Computed values

compound & space group & case & method & work function Φ [eV] \\
\hline
tetragonal Ba$_{2}$Bi$_{2}$SSc$_{2}$ & I4/mmm & (101) face, top layer Ba, then Bi & r²SCAN+rVV10 & 2.13 \\